With MACE-MPA-0 (machine-learned potential), we obtain for ZrSi2Ge3 (I-4m2) a softest optical mode frequency at q = 0 (negative if unstable) of 41.09 1/cm.
With DFT (PBEsol), we obtain for Al4PAs2Sb (Pm) a softest optical mode frequency at q = 0 (negative if unstable) of 50.15 1/cm.
Calculations on Ni2InBi intermetallic (P4mm) with DFT (PBEsol) yield a softest optical mode frequency at q = 0 (negative if unstable) of 58.14 1/cm.
Calculations on MnP-type NiSi (Pnma) with DFT (PBE) yield a softest optical mode frequency at q = 0 (negative if unstable) of 151.0 1/cm.
Calculations on Co2FeIn intermetallic (P4/mmm) with MACE-MPA-0 (machine-learned potential) yield a softest optical mode frequency at q = 0 (negative if unstable) of 130.8 1/cm.
Calculations on TaWAl intermetallic (P-6m2) with DFT (PBE) yield a softest optical mode frequency at q = 0 (negative if unstable) of -176.4 1/cm.
With PET-MAD-S 1.6 (machine-learned potential), we obtain for K2Ge2PSb (P3m1) a softest optical mode frequency at q = 0 (negative if unstable) of 43.39 1/cm.
Calculations on the potassium copper oxide KCuO (F-43m) with DFT (PBE) yield a softest optical mode frequency at q = 0 (negative if unstable) of -111.6 1/cm.
Calculations on the lithium titanium aluminum oxide Li3TiAl2O6 (C2/m) with PET-OMat-S (machine-learned potential) yield a softest optical mode frequency at q = 0 (negative if unstable) of 176.5 1/cm.
Calculations on the yttrium tantalum carbide YTaC2 (R-3m) with PET-MAD-S 1.6 (machine-learned potential) yield a softest optical mode frequency at q = 0 (negative if unstable) of 100.2 1/cm.
Calculations on an ultrathin sheet of cadmium bromide (CdBr2) (isotropic in-plane strain of +0.75%) with DFT (r2SCAN) yield a softest optical mode frequency at q = 0 (negative if unstable) of 74.96 1/cm.
Calculations on the cadmium zinc selenide CdZnSe2 (R3m) with SevenNet-l3i5 (machine-learned potential) yield a softest optical mode frequency at q = 0 (negative if unstable) of 41.25 1/cm.